Simulation summary

crystal  symmetry  system  functional  remark  result
tetragonal SrCu2Sb2 (strontium copper antimonide)  No. 129  (100) face, top layer SrCu2Sb2, then SrCu2Sb2  DFT-r2SCAN  -  outward displacement of the outermost Sr atoms relative to the slab centre -0.12 Å
NaCa2IO6  P21/c  (001) surface, ending in Ca over O  DFT-r2SCAN  -  outward displacement of the outermost Ca atoms relative to the slab centre -0.35 Å
orthorhombic HoCuS2 (holmium copper sulfide)  No. 62  (101) face, top layer S, then Cu  DFT-r2SCAN  4f levels left out  occupied surface-state level above the bulk VBM 0.37 eV; depth of empty surface states below the conduction band minimum 0.27 eV; direction-averaged surface stress (tensile positive) 0.1 N/m
hexagonal Zr2Fe3Si (zirconium iron silicide)  No. 194  (0001) face, top layer Si, then Zr  DFT-r2SCAN  -  vacuum work function 4.24 eV
tetragonal ordered Cd0.5Zn0.5Te  No. 122  -  r²SCAN+rVV10  -  minimum Zn–Te interatomic distance 2.64 Å; minimum Cd–Te interatomic distance 2.82 Å
YOF  Pnma  interstitial F  r²SCAN with HSE06 band edges  further charges may be stable  luminescence band width at room temperature for capture of an electron by the defect with charge 0 0.75 eV
monoclinic CuTaO3 (copper tantalum oxide)  No. 12  (11-1) face, top layer Cu, then O, from the bulk band edges  DFT-HSE06  -  electron affinity (EA) 3.69 eV
monoclinic InSe  C2/m  (001) surface, ending in Se over In  r²SCAN+rVV10  -  surface energy σ 0.24 J m-2
hexagonal Sc2O2S (scandium oxysulfide)  No. 194  fluorine atom occupying a sulfur lattice site (F(S)), optimal growth conditions for forming the defect  r²SCAN with HSE06 band edges  further charges may be stable  formation energy with the Fermi level at midgap 0.06 eV
tetragonal YPdGa2Al4 intermetallic  No. 123  (100) face, top layer YPdAl2, then Ga2Al2  DFT-r2SCAN  -  vacuum work function 4.27 eV
monoclinic ordered ZnTe0.5Se0.5  No. 8  fluorine atom occupying a tellurium lattice site (F(Te)), 2a position (0.43, 0, 0.8), optimal growth conditions for forming this defect  r²SCAN+rVV10 with HSE06 band edges  -  formation energy with the Fermi level at midgap 1.59 eV
monoclinic LaCuMnSe3 (lanthanum copper manganese selenide)  No. 11  (001) face, top layer Se, then MnSe  DFT-r2SCAN  -  outward displacement of the outermost Se atoms relative to the slab centre 0.06 Å
type-II clathrate germanium  -  lithium interstitial defect (Li(i)), optimal growth conditions for forming the defect  r²SCAN with HSE06 band edges  -  E_f(q = +1, EF = E_VBM) -0.70 eV; E_f(q = 0, EF = E_VBM) 0.70 eV
monoclinic Sr3Al2As4 (strontium aluminum arsenide)  No. 15  (110) face, top layer Sr, then As, from the bulk band edges  DFT-HSE06  -  ionization potential 3.40 eV
AgIn3P2Se2  P-4m2  Ag on In's site, site 1d at 0 0 0.5, in the growth that favours it most  r²SCAN+rVV10 with HSE06 band edges  further charges may be stable  E_f(q = -2, EF = E_VBM) 2.66 eV
monoclinic CaGa4 intermetallic  No. 12  copper dissolved at low concentration  DFT-r2SCAN  it replaces Ga  dissolution energy at saturation -0.05 eV; volume change -7.5 Å³ per solute atom
rhombohedral ZnInGaO4 (indium gallium zinc oxide)  No. 160  lead atom occupying a zinc lattice site (Pb(Zn))  DD-RSH-CAM  further charges may be stable  ZPL (h⁺ capture at q = +1) 3.08 eV; dFC (hole capture, initial charge state +1) 1.12 eV; mean energy of the phonons coupled to hole capture by a centre of charge +1 66 meV; lower bound on the HR factor for hole capture at charge +1 17.0; classical energy barrier for hole capture by multiphonon emission at charge +1 0.85 eV; luminescence band maximum for radiative capture of a hole by the defect with charge +1 1.95 eV
monoclinic HfO2  P21/c  Mg on Hf's site next to Si on Hf's site  DFT-HSE06  the host may rearrange around Mg_Hf–Si_Hf(0)  spin magnetic moment in the 0 charge state 0 Bohr magnetons
MgS  F-43m  (100) surface, ending in half a plane of Mg over S, from the bulk band edges  DFT-r2SCAN  -  electron affinity (EA) 1.62 eV
(0001)-oriented corundum-type Mg4Ta2O9 surface  -  top layer Mg, then 3 O  DFT-r2SCAN  -  outward displacement of the outermost Mg atoms relative to the slab centre -0.63 Å
hexagonal Al5C3N  No. 186  nitrogen vacancy defect (Vac(N)), optimal growth conditions for forming the defect  r²SCAN with HSE06 band edges  further charges may be stable  formation energy with the Fermi level at midgap 1.24 eV
orthorhombic BaCu6Ge2S8  No. 57  copper-on-barium antisite defect (Cu(Ba))  r²SCAN with HSE06 band edges  -  (1−/0) level relative to the valence band maximum 0.09 eV; (1−/0) level's depth below the conduction band minimum 2.00 eV; (3−/1−) level relative to the valence band maximum 1.95 eV; (3−/1−) level's depth below the conduction band minimum 0.14 eV
orthorhombic Ca2VO4Cl  No. 57  vanadium vacancy defect (Va(V)), optimal growth conditions for forming the defect  r²SCAN with HSE06 band edges  further charges may be stable  formation energy with the Fermi level at midgap 4.79 eV
monoclinic PuIBr  No. 12  -  r²SCAN+rVV10  -  volume per atom 34.7 Å³/atom